Simulation summary

We ran SevenNet-0 (machine-learned potential) on BaGe2O5 (P-1) and found that its shear modulus (VRH average) is 43.44 GPa, its modulus of elasticity (Hill average) is 108.3 GPa, its Poisson's ratio (Voigt–Reuss–Hill average) is 0.247, its vL (polycrystal) is 4.762 km/s, its polycrystalline transverse sound velocity is 2.762 km/s and its elastic Debye temperature θD is 385.9 K.
When an atomically thin sheet of tin monoxide (SnO) (uniaxially strained by +3% along a shortest lattice vector, transverse dimensions unchanged) is calculated with HSE06@PBE, the IP is 6.05 eV.
When a sheet of ZrSSe (on the lattice of SnSSe) is calculated with HSE06@PBE (remark: doubtful), the E_vac − E_CBM is 4.66 eV.
When TaVC2 (tantalum vanadium carbide) (P-6m2) (pressurized to 3 GPa) is calculated with DFT-PBEsol, the cell parameter a is 3.013 Å, the cell length c is 4.997 Å, the theoretical density is 10.81 g/cm^3 and the average nearest-neighbor distance ⟨dNN⟩ is 2.115 Å.